DFT results

Calculations on the reaction CHNH* → CH* + NH* on Si-terminated MnP-type RhSi(011) (axes b < a < c) with harmonic transition-state theory on RPBE//rev-vdW-DF2 yield a lg(k_fwd/s⁻¹) at 200 °C of -6.0, a lg(k_fwd/s⁻¹) at 300 °C of -2.6, a lg(k_fwd/s⁻¹) at 400 °C of -0.3 and a 300 °C reverse rate constant per site at unit coverages, log10(k/s⁻¹) of 8.1.

Calculations on the Co(0001)-mediated cleavage BH2N(C(CH3)(NCH(CH3)2))(CH(CH3)2)_ads → iPr-amd_ads + BH2_ads (iPr-amd: N,N'-diisopropylacetamidinate) with harmonic transition-state theory on rev-vdW-DF2 (remark: this method missed its lab check on barriers) yield a lg(k_fwd/s⁻¹) at 200 °C of 3.2, a lg(k_fwd/s⁻¹) at 300 °C of 5.0, a lg(k_fwd/s⁻¹) at 400 °C of 6.3, a 300 °C reverse rate constant per site at unit coverages, log10(k/s⁻¹) of 9.8 and a log10 of the reactive sticking coefficient at 300 °C of 0.0.

Calculations on CH3C(O)CHC(CH2)O* + O* → CH2C(O)CHC(CH2)O* + OH* on Rh(211) with harmonic transition-state theory on rev-vdW-DF2 (remark: this method missed its lab check on barriers; the barrier may be too low, as DFT didn't follow the whole path) yield a log10 of the forward reaction rate per site in s⁻¹ at unit coverages and 200 °C of 3.6, a log10 of the forward reaction rate per site in s⁻¹ at unit coverages and 300 °C of 5.1, a log10 of the forward reaction rate per site in s⁻¹ at unit coverages and 400 °C of 6.2 and a 300 °C reverse rate constant per site at unit coverages, log10(k/s⁻¹) of 2.4.

Calculations on the reaction MoH2Cp2* → MoH2(cyclo[CCHCHCHCH])(Cp)* + H* on Mo(321) with harmonic transition-state theory on rev-vdW-DF2 (remark: this method missed its lab check on barriers; it probably has a faster way to split) yield a lg(k_fwd/s⁻¹) at 200 °C of 9.5, a lg(k_fwd/s⁻¹) at 300 °C of 9.9, a lg(k_fwd/s⁻¹) at 400 °C of 10.2, a 300 °C reverse rate constant per site at unit coverages, log10(k/s⁻¹) of -3.7 and a log10 of the reactive sticking coefficient at 300 °C of 0.0.

With harmonic transition-state theory on optB88-vdW//rev-vdW-DF2, we obtain for the reaction MoO(NH)(OH)Cl2* → MoO(OH)Cl2* + NH* on Mo/N-terminated β-Mo2N(001) (remark: the same calculation in rev-vdW-DF2 missed its lab check on barriers; a lower path, on which other bonds change too, may exist; a much lower path may exist) a lg(k_fwd/s⁻¹) at 200 °C of -1.0, a lg(k_fwd/s⁻¹) at 300 °C of 1.6, a lg(k_fwd/s⁻¹) at 400 °C of 3.5 and a 300 °C reverse rate constant per site at unit coverages, log10(k/s⁻¹) of -4.8.

With harmonic transition-state theory on rev-vdW-DF2, we obtain for CH3C(O)CHC(CH2)O* + O* → CH2C(O)CHC(CH2)O* + OH* on Pt(111) (remark: this method missed its lab check on barriers; the barrier may be too low, as DFT didn't follow the whole path) a log10 of the forward reaction rate per site in s⁻¹ at unit coverages and 200 °C of 2.8, a log10 of the forward reaction rate per site in s⁻¹ at unit coverages and 300 °C of 4.4, a log10 of the forward reaction rate per site in s⁻¹ at unit coverages and 400 °C of 5.5 and a 300 °C reverse rate constant per site at unit coverages, log10(k/s⁻¹) of 4.7.

With harmonic transition-state theory on r²SCAN+rVV10//rev-vdW-DF2, we obtain for Ir(CH2CHCH2)3* → Ir(CH2CHCH2)2(CH2CHCH)* + H* on Al/Ir-terminated IrAl(110) (remark: the same calculation in rev-vdW-DF2 missed its lab check on barriers; the barrier may be too low, as DFT didn't follow the whole path) a lg(k_fwd/s⁻¹) at 200 °C of 10.3, a lg(k_fwd/s⁻¹) at 300 °C of 10.8, a lg(k_fwd/s⁻¹) at 400 °C of 11.1, a 300 °C reverse rate constant per site at unit coverages, log10(k/s⁻¹) of -15.5 and a log10 of the reactive sticking coefficient at 300 °C of -0.1.

With harmonic transition-state theory on RPBE//rev-vdW-DF2, we obtain for the reaction C2H2* → 2 CH* on Ni/Si-terminated NiSi(010) (axes b < a < c) (remark: the barrier may be too low, as DFT didn't follow the whole path) a lg(k_fwd/s⁻¹) at 200 °C of 0.9, a lg(k_fwd/s⁻¹) at 300 °C of 3.0, a lg(k_fwd/s⁻¹) at 400 °C of 4.5, a 300 °C reverse rate constant per site at unit coverages, log10(k/s⁻¹) of 2.8 and a log10 of the reactive sticking coefficient at 300 °C of 0.0.

With harmonic transition-state theory on optB88-vdW//rev-vdW-DF2, we obtain for TaNI* dissociation into TaI* and N* on the N-terminated ε-TaN(10-11) surface (remark: the same calculation in rev-vdW-DF2 missed its lab check on barriers; the saddle has no imaginary mode on a rigid slab) a lg(k_fwd/s⁻¹) at 200 °C of -1.1, a lg(k_fwd/s⁻¹) at 300 °C of 1.3, a lg(k_fwd/s⁻¹) at 400 °C of 3.1 and a 300 °C reverse rate constant per site at unit coverages, log10(k/s⁻¹) of 8.9.

With harmonic transition-state theory on optB88-vdW//rev-vdW-DF2, we obtain for the decomposition of surface-bound Zn(C2H5)F to surface-bound Zn(C2H5) and fluorine adatom on Ru(0001) (remark: the same calculation in rev-vdW-DF2 missed its lab check on barriers) a lg(k_fwd/s⁻¹) at 200 °C of 12.0, a lg(k_fwd/s⁻¹) at 300 °C of 12.2, a lg(k_fwd/s⁻¹) at 400 °C of 12.3, a 300 °C reverse rate constant per site at unit coverages, log10(k/s⁻¹) of 11.6 and a log10 of the reactive sticking coefficient at 300 °C of 0.0.

Calculations on the reaction TiCl4* + Si* → TiCl3* + SiCl* on Si-terminated C54-TiSi2(111) with harmonic transition-state theory on r²SCAN+rVV10//rev-vdW-DF2 (remark: the same calculation in rev-vdW-DF2 missed its lab check on barriers; the surface itself rearranges) yield a log10 of the forward reaction rate per site in s⁻¹ at unit coverages and 200 °C of 6.7, a log10 of the forward reaction rate per site in s⁻¹ at unit coverages and 300 °C of 7.7 and a log10 of the forward reaction rate per site in s⁻¹ at unit coverages and 400 °C of 8.4.

Calculations on dissociation of adsorbed CHC into C2* and H* on Si-terminated NbSi2(10-12) with harmonic transition-state theory on r²SCAN+rVV10//rev-vdW-DF2 (remark: the same calculation in rev-vdW-DF2 missed its lab check on barriers) yield a lg(k_fwd/s⁻¹) at 200 °C of -3.9, a lg(k_fwd/s⁻¹) at 300 °C of -0.9, a lg(k_fwd/s⁻¹) at 400 °C of 1.2 and a 300 °C reverse rate constant per site at unit coverages, log10(k/s⁻¹) of 3.9.

With harmonic transition-state theory on optB88-vdW//rev-vdW-DF2, we obtain for the decomposition of surface-bound HCOOH to surface-bound HCOO and hydrogen adatom on W(110) (remark: the same calculation in rev-vdW-DF2 missed its lab check on barriers) a lg(k_fwd/s⁻¹) at 200 °C of 6.5, a lg(k_fwd/s⁻¹) at 300 °C of 7.7, a lg(k_fwd/s⁻¹) at 400 °C of 8.5, a 300 °C reverse rate constant per site at unit coverages, log10(k/s⁻¹) of -2.5 and a log10 of the reactive sticking coefficient at 300 °C of 0.0.

Calculations on the reaction Mo(OH)Cl4* + H* → MoCl4* + H2O* on Si-terminated tetragonal MoSi2(112) with harmonic transition-state theory on r²SCAN+rVV10//rev-vdW-DF2 (remark: the same calculation in rev-vdW-DF2 missed its lab check on barriers; the surface itself rearranges; the saddle is only one stage's, and another may be higher; DFT didn't follow the whole path) yield a log10 of the forward reaction rate per site in s⁻¹ at unit coverages and 200 °C of -5.2, a log10 of the forward reaction rate per site in s⁻¹ at unit coverages and 300 °C of -2.0, a log10 of the forward reaction rate per site in s⁻¹ at unit coverages and 400 °C of 0.3 and a 300 °C reverse rate constant per site at unit coverages, log10(k/s⁻¹) of 7.5.

Calculations on dissociation of adsorbed AlH(CH3)2Cl into AlH(CH3)2* and Cl* on Al-terminated RuAl(100) with harmonic transition-state theory on r²SCAN+rVV10//rev-vdW-DF2 (remark: the same calculation in rev-vdW-DF2 missed its lab check on barriers) yield a lg(k_fwd/s⁻¹) at 200 °C of 10.8, a lg(k_fwd/s⁻¹) at 300 °C of 11.2, a lg(k_fwd/s⁻¹) at 400 °C of 11.4 and a 300 °C reverse rate constant per site at unit coverages, log10(k/s⁻¹) of 11.3.

Calculations on the reaction CoCp2* → Co(cyclo[CCHCHCHCH])(Cp)* + H* on Al/Co-terminated CoAl(110) with harmonic transition-state theory on RPBE//rev-vdW-DF2 (remark: the program warned about an electronic state; the reactant is unbound in this method, so this means little) yield a lg(k_fwd/s⁻¹) at 200 °C of 12.6, a lg(k_fwd/s⁻¹) at 300 °C of 12.8 and a lg(k_fwd/s⁻¹) at 400 °C of 12.9.

Calculations on Ti(NH2)I4* → Ti(NH)I4* + H* on N/Ti-terminated TiN(100) with harmonic transition-state theory on r²SCAN+rVV10//rev-vdW-DF2 (remark: the same calculation in rev-vdW-DF2 missed its lab check on barriers) yield a lg(k_fwd/s⁻¹) at 200 °C of 1.1, a lg(k_fwd/s⁻¹) at 300 °C of 3.1, a lg(k_fwd/s⁻¹) at 400 °C of 4.6 and a 300 °C reverse rate constant per site at unit coverages, log10(k/s⁻¹) of 6.7.

With harmonic transition-state theory on RPBE//rev-vdW-DF2, we obtain for the reaction Ti(CH3)2Cl2* → Ti(CH3)Cl2* + CH3* on Al-terminated γ-TiAl(110) (remark: may include the slab's own magnetism) a lg(k_fwd/s⁻¹) at 200 °C of 7.3, a lg(k_fwd/s⁻¹) at 300 °C of 8.4, a lg(k_fwd/s⁻¹) at 400 °C of 9.2 and a 300 °C reverse rate constant per site at unit coverages, log10(k/s⁻¹) of 7.8.

With harmonic transition-state theory on RPBE//rev-vdW-DF2, we obtain for dissociation of adsorbed AlBrI3 into AlBrI2* and I* on Al-terminated Al3Ta(110) (remark: a bond is so stretched that an adsorbate may be little more than its pieces; an earlier saddle may be higher) a lg(k_fwd/s⁻¹) at 200 °C of 11.7, a lg(k_fwd/s⁻¹) at 300 °C of 11.8 and a lg(k_fwd/s⁻¹) at 400 °C of 11.8.

With harmonic transition-state theory on RPBE//rev-vdW-DF2, we obtain for WO2I2(a) → WOI2(a) + O(a) on the Si-terminated (112) face of the tetragonal polymorph of WSi2 (remark: the surface itself rearranges; an earlier saddle may be higher; no saddle was found on the path) a lg(k_fwd/s⁻¹) at 200 °C of 6.4, a lg(k_fwd/s⁻¹) at 300 °C of 7.7, a lg(k_fwd/s⁻¹) at 400 °C of 8.6, a 300 °C reverse rate constant per site at unit coverages, log10(k/s⁻¹) of 7.1 and a log10 of the reactive sticking coefficient at 300 °C of 0.0.

With harmonic transition-state theory on RPBE//rev-vdW-DF2, we obtain for the reaction cyclo[CH(SiCl2)CHCHCHCH]* → cyclo[CH(SiCl)CHCHCHCH]* + Cl* on Si-terminated ZrSi2(021) (axes c < a < b) a lg(k_fwd/s⁻¹) at 200 °C of 8.4, a lg(k_fwd/s⁻¹) at 300 °C of 9.4, a lg(k_fwd/s⁻¹) at 400 °C of 10.1 and a 300 °C reverse rate constant per site at unit coverages, log10(k/s⁻¹) of 4.5.

With harmonic transition-state theory on optB88-vdW//rev-vdW-DF2, we obtain for the reaction Al(C2H5)3Cl* + Ti(N(CH3)2)2Cl* → Ti(N(CH3)2)2(C2H5)Cl* + Al(C2H5)2Cl* on Al-terminated Al3Ti(110) (remark: the same calculation in rev-vdW-DF2 missed its lab check on barriers; only an estimate, as no saddle converged) a log10 of the forward reaction rate per site in s⁻¹ at unit coverages and 200 °C of -1.0, a log10 of the forward reaction rate per site in s⁻¹ at unit coverages and 300 °C of 1.1, a log10 of the forward reaction rate per site in s⁻¹ at unit coverages and 400 °C of 2.5 and a 300 °C reverse rate constant per site at unit coverages, log10(k/s⁻¹) of 3.8.

With harmonic transition-state theory on rev-vdW-DF2, we obtain for splitting of Al(C2H5)3Cl* into Al(C2H5)2Cl* + C2H5* on the mixed aluminum/nickel-terminated NiAl(110) surface (remark: this method missed its lab check on barriers) a lg(k_fwd/s⁻¹) at 200 °C of 8.8, a lg(k_fwd/s⁻¹) at 300 °C of 9.6, a lg(k_fwd/s⁻¹) at 400 °C of 10.1 and a 300 °C reverse rate constant per site at unit coverages, log10(k/s⁻¹) of 4.6.

Calculations on the reaction SiO* → O* + Si* on Ni-terminated δ-Ni2Si(100) (axes b < a < c) with harmonic transition-state theory on RPBE//rev-vdW-DF2 yield a lg(k_fwd/s⁻¹) at 200 °C of 5.7, a lg(k_fwd/s⁻¹) at 300 °C of 7.0, a lg(k_fwd/s⁻¹) at 400 °C of 7.9 and a log10 of the reactive sticking coefficient at 300 °C of 0.0.